We ran r2SCAN-L on TiMn2S6 (C2/m) and found that its magnetization M is 0.7 μB/atom.
When CrRuFeGa (#216) is calculated with WC, the magnetization M is 0.3 μB/atom.
When UFe6Ge6 (#191) is calculated with HSE06 hybrid DFT, the magnetization M is 1.4 μB/atom.
When Sr2UCu2S5 (#12) is calculated with PBEsol+SOC, the magnetization M is 0.2 μB/atom.
We ran HSE06 hybrid DFT on MnS2 (#186) (spin-parallel state) and found that its magnetization M is 1.0 μB/atom.
We ran optB88-vdW on Al4Co5 (#139) and found that its magnetization M is 0.5 μB/atom.
When SnIrF6 (#148) (cell parameters taken from PbIrF6) is calculated with r2SCAN meta-GGA, the magnetization M is 0.1 μB/atom.
When NiPd2Fe (#123) ((001) biaxial strain, ε = +1%) is calculated with DFT-LDA, the magnetization M is 1.1 μB/atom.
When MnCo2Al4 (#166) is calculated with revTPSS, the magnetization M is 0.4 μB/atom.
When Fe2InSi (#123) (↑↓↑↓ spin stacking of (110) planes) is calculated with vdW-DF-cx, the magnetization M is 0.0 μB/atom.
We ran DFT (PBEsol) on Ti2IrCo (R-3m) and found that its magnetization M is 0.0 μB/atom.
When VSb3Te8 (#166) is calculated with r2SCAN+D3(BJ), the magnetization M is 0.1 μB/atom.